Computed values

Crystal & Space group & Theory & Result & experiment \\
\hline
ScC$_8$N & Pmma & r²SCAN & calculated density 2.32 g cm⁻³; decomposition energy (negative if stable) 235 meV atom⁻¹; cohesive energy 7.17 eV/atom; DOS at E$_F$ 0.04 per eV per atom & - \\
Li$_2$MgTi$_3$O$_8$ & R3m & r²SCAN & calculated density 3.53 g cm⁻³; decomposition energy (negative if stable) 40 meV atom⁻¹; cohesive energy 6.04 eV/atom & - \\
RuOCl2 & Immm & r²SCAN+rVV10 & calculated density 4.30 g cm⁻³; decomposition energy (negative if stable) -32 meV atom⁻¹; cohesive energy 4.03 eV/atom & - \\
Li2CaCr2O8 & P-3 & r²SCAN & calculated density 2.61 g cm⁻³; decomposition energy (negative if stable) 22 meV atom⁻¹; cohesive energy 4.99 eV/atom & - \\
UMn$_6$Sn$_6$ & P6/mmm & r²SCAN+rVV10 & calculated density 8.43 g cm⁻³; decomposition energy (negative if stable) 9 meV atom⁻¹; cohesive energy 3.79 eV/atom; DOS at E$_F$ 0.60 per eV per atom & - \\
Tl$_2$CuAu$_3$Se$_3$ & P2/c & r²SCAN+rVV10 & calculated density 9.99 g cm⁻³; cohesive energy 3.39 eV/atom & - \\
NaClF2 & P3121 & r²SCAN & calculated density 2.48 g cm⁻³; decomposition energy (negative if stable) 3 meV atom⁻¹; cohesive energy 2.77 eV/atom & - \\
KBiF6 & Fm-3m & r²SCAN & calculated density 3.03 g cm⁻³; decomposition energy (negative if stable) 22 meV atom⁻¹; cohesive energy 3.42 eV/atom & - \\
RbCdBr3 & Pnma & r²SCAN+rVV10 & calculated density 4.73 g cm⁻³; cohesive energy 2.78 eV/atom & density 4.68 g/cm³ (NH4CdCl3 type) \\
MgMnSi$_2$N$_4$ & Pc & GGA-PBE & calculated density 3.67 g cm⁻³; decomposition energy (negative if stable) 34 meV atom⁻¹; cohesive energy 5.36 eV/atom & - \\
LaYNi$_2$C$_4$ & Amm2 & r²SCAN & calculated density 6.29 g cm⁻³; decomposition energy (negative if stable) -8 meV atom⁻¹; cohesive energy 6.37 eV/atom; DOS at E$_F$ 0.27 per eV per atom & - \\
TlSrI3 & Cmcm, orthorhombic & GGA-PBE & calculated density 4.95 g cm⁻³; decomposition energy (negative if stable) 11 meV atom⁻¹; cohesive energy 2.81 eV/atom & - \\
Y$_2$MgCoO$_6$ & P2$_1$/c & r²SCAN+U & calculated density 5.54 g cm⁻³; decomposition energy (negative if stable) 16 meV atom⁻¹ & - \\
KLiSrH4 & I4mm & r²SCAN & calculated density 2.24 g cm⁻³; decomposition energy (negative if stable) 22 meV atom⁻¹ & - \\
As$_3$PTe$_2$S$_3$ & P2$_1$/m & r²SCAN+D4 & calculated density 3.91 g cm⁻³ & - \\
LaRh2Pb2 & P4/nmm & r²SCAN & calculated density 10.85 g cm⁻³; cohesive energy 4.58 eV/atom; DOS at E$_F$ 0.65 per eV per atom & - \\